Calculated properties

At the rev-vdW-DF2 level, CH3CH2CH2 adsorbed on Al/Cu-terminated η2-CuAl(001) (axes b < c < a) shows a shortest C–Al bond length between adsorbate and surface of 2.01 Å and a longest C-C bond length in the adsorbate of 1.53 Å.